With harmonic transition-state theory on r2SCAN+rVV10//rev-vdW-DF2, we obtain for the reaction Al(hfac)(CH3)* → Al(hfac)* + CH3* on Rh(211) (hfac: hexafluoroacetylacetonate) (remark: the same calculation in rev-vdW-DF2 missed its lab check on barriers; the slab's lower magnetic state isn't used) a log10 of the forward rate constant in s⁻¹ (200 °C) of 12.4, a log10 of the forward rate constant in s⁻¹ (300 °C) of 12.5, a log10 of the forward rate constant in s⁻¹ (400 °C) of 12.5 and a log10 of the backward rate constant in s⁻¹ (300 °C, per site at unit coverages) of 8.5. With harmonic transition-state theory on r2SCAN+rVV10//rev-vdW-DF2, we obtain for the reaction CH3CCH* → CH3CC* + H* on Al/Ni-terminated NiAl(110) (remark: the same calculation in rev-vdW-DF2 missed its lab check on barriers) a log10 of the forward rate constant in s⁻¹ (200 °C) of 1.3, a log10 of the forward rate constant in s⁻¹ (300 °C) of 3.5, a log10 of the forward rate constant in s⁻¹ (400 °C) of 5.1, a log10 of the backward rate constant in s⁻¹ (300 °C, per site at unit coverages) of 5.1 and a log10 of the reaction probability per collision from the gas (300 °C) of 0.0. Calculations on the decomposition of surface-bound HCN to surface-bound CN and hydrogen adatom on Ru(101̄5) with harmonic transition-state theory on r2SCAN+rVV10//rev-vdW-DF2 (remark: the same calculation in rev-vdW-DF2 missed its lab check on barriers) yield a log10 of the forward rate constant in s⁻¹ (200 °C) of 11.3, a log10 of the forward rate constant in s⁻¹ (300 °C) of 11.7, a log10 of the forward rate constant in s⁻¹ (400 °C) of 12.0, a log10 of the backward rate constant in s⁻¹ (300 °C, per site at unit coverages) of 6.2 and a log10 of the reaction probability per collision from the gas (300 °C) of 0.0. With harmonic transition-state theory on rev-vdW-DF2, we obtain for scission of chemisorbed CH₃CHCH into adsorbed CH₃CCH and adsorbed H on CsCl-type RuSi(110) with Ru/Si termination (remark: this method missed its lab check on barriers) a log10 of the forward rate constant in s⁻¹ (200 °C) of 5.5, a log10 of the forward rate constant in s⁻¹ (300 °C) of 6.9, a log10 of the forward rate constant in s⁻¹ (400 °C) of 7.8 and a log10 of the backward rate constant in s⁻¹ (300 °C, per site at unit coverages) of 9.5. With harmonic transition-state theory on rev-vdW-DF2, we obtain for the reaction SiH2Cl* → SiH2* + Cl* on Ni/Si-terminated NiSi(010) (axes b < a < c) (remark: this method missed its lab check on barriers) a log10 of the forward rate constant in s⁻¹ (200 °C) of 12.0, a log10 of the forward rate constant in s⁻¹ (300 °C) of 12.0, a log10 of the forward rate constant in s⁻¹ (400 °C) of 12.0 and a log10 of the backward rate constant in s⁻¹ (300 °C, per site at unit coverages) of 6.2. Calculations on the dissociation of adsorbed MoF into adsorbed Mo and F on Mo(111) with harmonic transition-state theory on optB88-vdW//rev-vdW-DF2 (remark: the same calculation in rev-vdW-DF2 missed its lab check on barriers) yield a log10 of the forward rate constant in s⁻¹ (200 °C) of 8.1, a log10 of the forward rate constant in s⁻¹ (300 °C) of 8.9, a log10 of the forward rate constant in s⁻¹ (400 °C) of 9.5 and a log10 of the backward rate constant in s⁻¹ (300 °C, per site at unit coverages) of 10.8. With harmonic transition-state theory on RPBE//rev-vdW-DF2, we obtain for CH₃C(CH)CH(ads) → CH₃C(C)CH(ads) + H(ads) on Si-terminated Mo₃Si(110) a log10 of the forward rate constant in s⁻¹ (200 °C) of 4.1, a log10 of the forward rate constant in s⁻¹ (300 °C) of 5.5, a log10 of the forward rate constant in s⁻¹ (400 °C) of 6.6 and a log10 of the backward rate constant in s⁻¹ (300 °C, per site at unit coverages) of 9.8. Calculations on the reaction Co(tmeda)Cl2* + SiCl3* → Co(tmeda)Cl* + SiCl4* on Si-terminated CoSi2(111) (tmeda: tetramethylethylenediamine) with harmonic transition-state theory on rev-vdW-DF2 (remark: this method missed its lab check on barriers; close to its periodic image, so may depend on the cell's size; further bonds break past the saddle) yield a log10 of the forward rate constant in s⁻¹ (200 °C, per site at unit coverages) of 9.4, a log10 of the forward rate constant in s⁻¹ (300 °C, per site at unit coverages) of 9.7, a log10 of the forward rate constant in s⁻¹ (400 °C, per site at unit coverages) of 9.9 and a log10 of the backward rate constant in s⁻¹ (300 °C, per site at unit coverages) of 10.8.